DFT results

compound & system & theory & remark & mean optical dielectric constant \\
\hline
P42/nmc tetragonal Hf$_{0.25}$Zr$_{0.75}$O$_2$, Ca on 6.25% of cation sites, compensating O vacancies on 3.12% of O sites & unstressed, disorder represented by a single Zr$_{23}$Hf$_7$Ca$_2$O$_{62}$ quasirandom cell & HSE06 hybrid DFT & not checked against measurements; the tetragonal cell is distorted, and is tetragonal only on average & 4.52 \\